Computed values

* Cd5Te4S in R3m: G0W0 from r2SCAN (with r2SCAN's spin-orbit coupling added) calculated least direct gap by G0W0 with spin-orbit coupling 1.11 eV, calculated excess of the least direct gap over the band gap by G0W0 with spin-orbit coupling 0.00 eV
* Ca7Bi2S10 in P1: G0W0 from r2SCAN (with r2SCAN's spin-orbit coupling added) calculated least direct gap by G0W0 with spin-orbit coupling 2.46 eV, calculated excess of the least direct gap over the band gap by G0W0 with spin-orbit coupling 0.00 eV
* BiSc2SbO6 in R3: G0W0 from r2SCAN (with r2SCAN's spin-orbit coupling added) calculated least direct gap by G0W0 with spin-orbit coupling 4.78 eV, calculated excess of the least direct gap over the band gap by G0W0 with spin-orbit coupling 0.10 eV
* pyrochlore Y2Ge2O7: G0W0 from r2SCAN (with r2SCAN's spin-orbit coupling added) calculated least direct gap by G0W0 with spin-orbit coupling 5.99 eV, calculated excess of the least direct gap over the band gap by G0W0 with spin-orbit coupling 0.15 eV
* Si7N8 in Imm2: G0W0 from r2SCAN calculated least direct gap by G0W0 with spin-orbit coupling 3.93 eV, calculated excess of the least direct gap over the band gap by G0W0 with spin-orbit coupling 0.17 eV
* Li2Ca2MgSn2Te6 in R3m: G0W0 from r2SCAN (with r2SCAN's spin-orbit coupling added) calculated least direct gap by G0W0 with spin-orbit coupling 1.07 eV, calculated excess of the least direct gap over the band gap by G0W0 with spin-orbit coupling 0.00 eV
* BeAlPTe in R3m: G0W0 from r2SCAN (with r2SCAN's spin-orbit coupling added) calculated least direct gap by G0W0 with spin-orbit coupling 3.31 eV, calculated excess of the least direct gap over the band gap by G0W0 with spin-orbit coupling 0.78 eV
* BaPbAl4O8 in Pmn21: G0W0 from r2SCAN (with r2SCAN's spin-orbit coupling added) calculated least direct gap by G0W0 with spin-orbit coupling 6.39 eV, calculated excess of the least direct gap over the band gap by G0W0 with spin-orbit coupling 0.10 eV
* Cs2MgTiO4 in Pca21: G0W0 from r2SCAN (with r2SCAN's spin-orbit coupling added) calculated least direct gap by G0W0 with spin-orbit coupling 6.82 eV, calculated excess of the least direct gap over the band gap by G0W0 with spin-orbit coupling 0.04 eV
* Ga6SnO10F2 in C2/m: G0W0 from r2SCAN (with r2SCAN's spin-orbit coupling added) calculated least direct gap by G0W0 with spin-orbit coupling 4.65 eV, calculated excess of the least direct gap over the band gap by G0W0 with spin-orbit coupling 0.03 eV
* scheelite-type HfSiO4: G0W0 from r2SCAN (with r2SCAN's spin-orbit coupling added) calculated least direct gap by G0W0 with spin-orbit coupling 7.69 eV, calculated excess of the least direct gap over the band gap by G0W0 with spin-orbit coupling 0.16 eV
* Be3WN4 in Pmn21: G0W0 from r2SCAN (with r2SCAN's spin-orbit coupling added) calculated least direct gap by G0W0 with spin-orbit coupling 4.69 eV, calculated excess of the least direct gap over the band gap by G0W0 with spin-orbit coupling 0.28 eV